With HSE06, we obtain for near-interfacial H_i defect in an a-HfO2/a-Al2O3 stack (5.8 Å into the amorphous HfO2 from interface 1, bonded to 1 O at charge +1, bonded to 3 Hf at charge -1) (remark: one site in one model; the H stays a proton, with its electrons on the stack's own atoms; this method missed its lab check) an isotropic Hf-177 hyperfine coupling constant of the atom with the largest spin density, charge state 0 of 198.2 MHz.